DFT results

With r2SCAN+rVV10, we obtain for the reaction O-V(NEtMe)3* + H2O → O-V(NEtMe)2(OH)* + HNEtMe (co-reactant's ligand exchange; following O-H* + V(NEtMe)4 → O-V(NEtMe)3* + HNEtMe; the grafted V is bonded to one O of the surface) on α-cristobalite SiO2(101) with 4.9 single silanols per nm² (1.63 nm² cell) a length of the new V-O bond in the product of 1.90 Å and a length of the new H-O bond in the product of 0.99 Å.